Calculated properties

At the HSE06+D3 level, rhombohedral AlCdSbSe (R3m, no. 160) shows a calculated bandgap energy of 1.4 eV.

At the HSE06 level, tetragonal Mg₄KAs₃ (P4/mmm, no. 123) shows a calculated bandgap energy of 1.6 eV.

According to HSE06, monoclinic RuCr₂₃O₇₂ (Pm, no. 6) has a calculated bandgap energy of 2.1 eV.

According to HSEsol, monoclinic CsAs₃O₆ (P2₁, no. 4) has a calculated bandgap energy of 5.0 eV.

At the PBE0 level, trigonal BiLaCaO₂F₄ (P3m1, no. 156) shows a calculated bandgap energy of 5.8 eV.

According to HSE06, rhombohedral ordered Mg₀.₅Zn₀.₅S (R3m, no. 160) has a calculated bandgap energy of 3.6 eV.

According to HSE06, CuPt-ordered InAs₀.₅P₀.₅ has a calculated bandgap energy of 0.8 eV.

According to HSE06, orthorhombic MnTb₂Se₄ (Pnma, no. 62) (remark: 4f levels left out) has a calculated bandgap energy of 2.6 eV.

According to HSE06, monoclinic In₂HgCu₂S₅ (Cm, no. 8) has a calculated bandgap energy of 0.8 eV.

According to HSE06, Sr7Ir4O15 (R32) has a calculated bandgap energy of 1.1 eV.

At the r²SCAN level, monoclinic Ti₄C₂O (C2/m, no. 12) shows a calculated bandgap energy of 0.0 eV.

According to r²SCAN, rhombohedral Au₁₂Cu₅₆Si₉ (R-3, no. 148) has a calculated bandgap energy of 0.0 eV.

At the r²SCAN level, monoclinic Sn₁₂Au₃Pd₈Os (P2/m, no. 10) shows a calculated bandgap energy of 0.0 eV.

At the r²SCAN level, orthorhombic Pd₄IrCo₄ (Cmcm, no. 63) shows a calculated bandgap energy of 0.0 eV.

According to HSE06, Sr6Pb12(OH)4S15Br2 (Cm) has a calculated bandgap energy of 1.5 eV.

According to HSE06, CaSmAlTiO6 (Pc) (remark: 4f levels left out) has a calculated bandgap energy of 5.0 eV.